Ge (Fd-3m) doped with 1.56 at.% substitutional Be (6.8×10²⁰ cm⁻³), neutral dopants on a regular lattice, r2SCAN cell of the dopant-free crystal, SOC off, L valley used for the CBM; LAK on r2SCAN geometries (remark: not checked against measurements); Fermi level below the valence band edge (undoped host with as many holes in rigid bands) 0.486 eV; density of states at the Fermi level (undoped host with as many holes in rigid bands) 4.9e+21 per eV per cm³
SiGe (F-43m) with V on 1.56% of the Si sites (3.7×10²⁰ cm⁻³), ordered alloy, periodic array of neutral dopants, at the undoped r2SCAN lattice, no spin-orbit coupling; LAK on r2SCAN geometries (remark: not checked against measurements); Fermi level below the valence band edge (undoped host with as many holes in jellium) 0.187 eV
InAs (F-43m) with Sn on 3.12% of the As sites (5.6×10²⁰ cm⁻³), periodic array of neutral dopants, at the undoped r2SCAN+rVV10 lattice, no spin-orbit coupling; LAK on r2SCAN geometries (remark: not checked against measurements); Fermi level below the valence band edge 0.135 eV; Fermi level below the conduction band edge 0.594 eV
Cu-substituted ZnTe (F-43m, Zn-site dopant fraction 6.25%, dopant concentration 1.1×10²¹ cm⁻³), regular array of uncharged dopant atoms, r2SCAN+rVV10-optimized cell of the undoped host, spin-orbit effects omitted; HSE06 on r2SCAN geometries (remark: not checked against measurements); Fermi level below the valence band edge (undoped host with as many holes in rigid bands) 0.255 eV; density of states at the Fermi level (undoped host with as many holes in rigid bands) 6.8e+21 per eV per cm³